Relaxed structures from a DFT study of the aqueous cleavage of the Si-N bond of Si(NH2)(OH)2-NH2 (a cluster model of silicon nitride) by H3PO4; 3 further explicit waters

They can include metastable forms and fragments. Learned potentials proposed many of the starting structures.

An intermediate (15 H, 2 N, 9 O, 1 P and 1 Si atoms, singlet), relaxed in B3LYP-D4 in a continuum of water:
28
pbc="F F F"
N 0.174 2.186 -0.662
Si 0.029 0.979 0.918
O -0.189 -0.153 2.222
O -0.763 2.263 1.642
N 1.757 0.801 0.852
O -0.965 0.042 -0.093
P -1.183 -1.319 -0.816
O -2.416 -2.01 -0.146
O -1.394 -1.134 -2.277
O 0.041 -2.245 -0.465
O -2.313 -1.744 2.411
O 2.228 -1.09 -1.214
O 0.792 0.388 -3.083
H 0.536 1.701 -1.495
H 0.766 3.006 -0.499
H -1.508 -1.151 2.439
H -1.117 2.059 2.52
H 2.333 1.566 0.504
H 2.214 0.365 1.651
H 2.182 -0.42 -0.48
H 0.292 0.042 3.038
H -0.75 2.544 -0.917
H -2.05 -2.562 2.86
H -2.418 -1.97 0.88
H 0.943 -1.88 -0.788
H 1.888 -0.593 -1.994
H -0.035 -0.136 -2.967
H 0.927 0.467 -4.039
